Calculated properties

1. MgZn2 in C2/c, (001) facet, 12.1 Å film: DFT-LDA (remark: doubtful: it includes the strain energy of another functional's geometry) surface energy 0.64 J/m²